Simulation summary

At the PBEsol level, Sn₂CaK₂S₄ (space group C2/m, No. 12) shows a mean distance from Sn to its 3 nearest neighbours of 2.611 Å.

At the r2SCAN+rVV10 level, SnSi5P6 (space group Cm) shows a mean distance from Sn to its 3 nearest neighbours of 2.498 Å and a mean distance from Si to its 3 nearest neighbours of 2.270 Å.

At the r2SCAN+rVV10 level, CdSn₂O₂Cl₂ (space group C2/m, No. 12) shows a mean distance from Sn to its 3 nearest neighbours of 2.207 Å.

According to PBEsol, Bi₂SnAu₂ (space group P2₁/m, No. 11) has a mean distance from Sn to its 3 nearest neighbours of 2.767 Å.

According to r2SCAN+rVV10, SnCdGeO₂Br₂ (space group Cm, No. 8) has a mean distance from Sn to its 3 nearest neighbours of 2.223 Å and a mean distance from Ge to its 3 nearest neighbours of 2.057 Å.

According to r2SCAN+rVV10, tritin tetroxide (space group P2₁/c, No. 14) has a mean distance from Sn to its 3 nearest neighbours of 2.084 Å.

According to HSE06, ordered Cd₀.₅Zn₀.₅Sn₀.₅Ge₀.₅O₂ (space group Pm, No. 6) has a mean distance from Sn to its 3 nearest neighbours of 2.037 Å and a mean distance from Ge to its 3 nearest neighbours of 1.945 Å.

At the r2SCAN level, ordered Si₁.₅Sn₀.₂₅Ge₀.₂₅C (space group Cm, No. 8) shows a mean distance from Sn to its 3 nearest neighbours of 2.196 Å and a mean distance from Ge to its 3 nearest neighbours of 2.040 Å.

At the HSE06 level, PbSnMo₂O₈ (space group P2₁, No. 4) shows a mean distance from Sn to its 3 nearest neighbours of 2.157 Å and a mean distance from Pb to its 3 nearest neighbours of 2.336 Å.

According to HSE06, CdSn2ZnO4 (space group Pm) has a mean distance from Sn to its 3 nearest neighbours of 2.103 Å.